Calculated properties

Li2ZnF4 (Cmmm), (111) facet by r2SCAN (remark: perhaps lowered by a distortion) => surface energy 0.33 J m-2
NaPbIrI6 (P312), (0001) facet by r2SCAN => surface energy 0.01 J m-2
Sr2TaN3 (Cmcm), (201) facet by r2SCAN => surface energy 1.07 J m-2
KH4B5C2O8 (Pma2), (010) facet, another cut by r2SCAN => surface energy 0.06 J m-2
BeSi3As2 (P-4m2), (103) facet by r2SCAN (remark: may be polar) => surface energy 1.37 J m-2
CsGa4O(OH)3F8 (Pm), (10-2) surface by r2SCAN (remark: perhaps lowered by a distortion) => surface energy 0.67 J m-2
Cu2Co2Te5Se (Pmmn), (001) facet by r2SCAN => surface energy 0.39 J m-2
Hf2Pt2SnGe (R3m), (0001) facet by r2SCAN+rVV10 => surface energy 2.01 J m-2
Mn2Ga9 (P21/c), (110) surface by r2SCAN => surface energy 0.75 J m-2
SrAs2O6 (P6_3/mcm), (11-24) facet by r2SCAN => surface energy 0.82 J m-2
LiTl11Pa4F32 (Amm2), (110) facet by r2SCAN => surface energy 0.22 J m-2
CuAu5In (P21/m), (102) surface by r2SCAN => surface energy 0.81 J m-2
ThScCu4 (F-43m), (111) facet by r2SCAN => surface energy 1.40 J m-2
Zr3SnC2Sb (P2_1/m), (001) facet by r2SCAN => surface energy 0.20 J m-2
In7Cl9 (Pa-3), (111) facet by r2SCAN+rVV10 (remark: perhaps lowered by a distortion) => surface energy 0.25 J m-2
S3O9 (R3m), (10-11) surface by r2SCAN => surface energy 0.03 J m-2